DFT-r2SCAN gives Al2 Ca1 O16 Si6 (space group P1) a stiffness coefficient c11 of 60.9 GPa, a stiffness coefficient c12 of 4.6 GPa, a stiffness coefficient c13 of 0.2 GPa, a stiffness coefficient c22 of 63.4 GPa, a stiffness coefficient c23 of 9.9 GPa and a stiffness coefficient c33 of 97.1 GPa.
r2SCAN+rVV10 gives Ag1 Al1 Hg2 Te4 (space group I-42m) a stiffness coefficient c11 of 59.3 GPa, a stiffness coefficient c12 of 39.7 GPa, a stiffness coefficient c13 of 40.5 GPa, a stiffness coefficient c33 of 55.7 GPa, a stiffness coefficient c44 of 21.1 GPa and a stiffness coefficient c66 of 20.9 GPa.
r2SCAN+rVV10 predicts that ammonium fluoride-III has a stiffness coefficient c11 of 97.3 GPa, a stiffness coefficient c12 of 36.6 GPa and a stiffness coefficient c44 of 25.6 GPa.
DFT-r2SCAN predicts that La8 Ni1 Rh5 (space group I-4) has a stiffness coefficient c11 of 90.5 GPa, a stiffness coefficient c12 of 41.2 GPa, a stiffness coefficient c13 of 44.2 GPa, a stiffness coefficient c33 of 92.1 GPa, a stiffness coefficient c44 of 12.3 GPa and a stiffness coefficient c66 of 12.3 GPa.
DFT-r2SCAN gives VPd5 (space group Cmmm) a stiffness coefficient c44 of 92.9 GPa, a stiffness coefficient c55 of 104 GPa and a stiffness coefficient c66 of 94.5 GPa.
r2SCAN+rVV10 gives C10H5BrCl2N2 (space group P21) a stiffness coefficient c44 of 2.5 GPa, a stiffness coefficient c55 of 5.7 GPa, a stiffness coefficient c66 of 2.5 GPa, a stiffness coefficient c15 of 2.4 GPa, a stiffness coefficient c25 of 0.7 GPa and a stiffness coefficient c35 of 1.8 GPa.
r2SCAN+rVV10 predicts that C18H18Cl2N2O2 (space group P-1) has a stiffness coefficient c11 of 13.7 GPa, a stiffness coefficient c12 of 12.0 GPa, a stiffness coefficient c13 of 11.3 GPa, a stiffness coefficient c22 of 22.2 GPa, a stiffness coefficient c23 of 4.1 GPa and a stiffness coefficient c33 of 20.8 GPa.
DFT-r2SCAN predicts that Ba2 O4 Rh1 (space group I41/acd) has a stiffness coefficient c11 of 218 GPa, a stiffness coefficient c12 of 85.1 GPa, a stiffness coefficient c13 of 68.3 GPa, a stiffness coefficient c33 of 177 GPa and a stiffness coefficient c44 of 41.1 GPa.